First-principles data

Sc₆AuGa₅ (space group #65) was studied in r²SCAN, where its optical absorption per unit volume of a small spherical particle in water between 400 and 700 nm equals 15 μm²/μm³ and its optical absorption per unit volume of a small spherical particle in water between 700 and 1350 nm equals 4.2 μm²/μm³.
Within r²SCAN, TiMn₄Sn (space group #216) is found to have a first-neighbor distance r(Mn–Mn) of 2.48 angstrom, a distance between the nearest manganese and tin atoms of 2.92 angstrom and a distance between the nearest titanium and manganese atoms of 2.92 angstrom.
Within r²SCAN, Sc2NiGeSi (space group C2/m) is found to have a partial DOS of Sc 3d states at EF per eV and Sc atom of 0.62, a partial DOS of Ni 3d states at EF per eV and Ni atom of 0.43, a partial DOS of Ge 4s states at EF per eV and Ge atom of 0.008, a partial DOS of Ge 4p states at EF per eV and Ge atom of 0.13 and a partial DOS of Si 3p states at EF per eV and Si atom of 0.24.
Within r2SCAN+rVV10, LaCeO₂I₂ (space group #99) is found to have a per-atom electron population of the occupied La(5d) states of 1.3, a barycentre of the filled part of the La 5d band referenced to the valence band edge Ev of -4.87 eV, a per-atom electron population of the occupied La(4f) states of 0.2, a barycentre of the filled part of the La 4f band referenced to the valence band edge Ev of -4.04 eV, a per-atom electron population of the occupied Ce(5d) states of 1.2 and a barycentre of the filled part of the Ce 5d band referenced to the valence band edge Ev of -4.85 eV.
NaAcTi₂O₆ (space group #44) was studied in r²SCAN, where its principal EFG component Vzz at the Ti site equals -0.21 ×10²¹ V/m², its quadrupole asymmetry parameter for titanium equals 0.80, its magnitude of the Ti quadrupole coupling constant equals 1.25 MHz and its highest-frequency Ti NQR line equals 0.250 MHz.
Within r²SCAN, SrPtO₃ (space group #63) is found to have a 44 component of the elastic stiffness tensor in Voigt notation of 72.4 GPa, a 55 component of the elastic stiffness tensor in Voigt notation of 56.1 GPa and a 66 component of the elastic stiffness tensor in Voigt notation of 83.0 GPa.
BaIBr (space group Pnma) was studied in r2SCAN+rVV10, where its hole eff. mass (c direction) equals 0.81 m0, its mh* along b equals 1.7 m0 and its effective hole mass parallel to a equals 3.0 m0.
LaIrCu4 (space group Cmmm) was studied in r²SCAN, where its enthalpy of formation equals -0.30 eV per atom.
Within r²SCAN, hexagonal nickel antimonide is found to have a 11 component of the elastic stiffness tensor in Voigt notation of 200 GPa, a 12 component of the elastic stiffness tensor in Voigt notation of 103 GPa, a 13 component of the elastic stiffness tensor in Voigt notation of 79.7 GPa, a 33 component of the elastic stiffness tensor in Voigt notation of 202 GPa and a 44 component of the elastic stiffness tensor in Voigt notation of 68.5 GPa.
K2U2VSe6 (space group C2/m) was studied in r2SCAN+rVV10, where its CBM effective mass equals 2.20 m0.
Sc₂Zr₃In₃ (space group #47) was studied in r²SCAN, where its principal EFG component Vzz at the Sc site equals 1.79 ×10²¹ V/m², its quadrupole asymmetry parameter for scandium equals 0.82, its magnitude of the Sc quadrupole coupling constant equals 9.52 MHz and its highest-frequency Sc NQR line equals 1.89 MHz.
SrAs (space group P-62m) was studied in HSE06, where its theoretical E_gap equals 0.66 eV.
Within r²SCAN, Ca₃La₂Si₄ (space group #62) is found to have a principal EFG component Vzz at the La site of 13.2 ×10²¹ V/m², a quadrupole asymmetry parameter for lanthanum of 0.11, a magnitude of the La quadrupole coupling constant of 65.8 MHz and a highest-frequency La NQR line of 14.1 MHz.
Within r²SCAN, NiPdZn₂ (space group #123) is found to have a plasma frequency of 6.71 eV, a r.m.s. Fermi speed of 8.69 ×10⁵ m/s, a product of electrical resistivity ρ and carrier mean free path λ of 10.2 ×10⁻¹⁶ Ω m², a lowest free-carrier plasma energy of 5.93 eV, a Drude plasma energy (maximum over directions) of 8.04 eV and a ρλ product along the best axis of 7.68 ×10⁻¹⁶ Ω m².
Within r²SCAN, La₂Ir₂In (space group #127) is found to have a real part of the dielectric constant at a wavelength of 633 nm of -2.7 and an Im(ε) at 633 nm of 23.
Within r²SCAN, Zr₄C₂O (space group #12) is found to have a modulus of rigidity (G) of 107 GPa, an E-modulus of 267 GPa, a Poisson's ratio σ of 0.25, a theoretical density of 6.61 g cm⁻³, a K of 174 GPa and a universal anisotropy index (5G_V/GR + KV/KR − 6) of 0.51.